First-principles data

Q: What does SOGGA give for Ag₄InLa (space group Cmmm)?
A: The E_form is -0.25 eV atom⁻¹.

Q: What does SCAN+rVV10 give for CuNTi₃ (space group P6₃/mmc)?
A: The atomic volume is 13.2 Å³ per atom.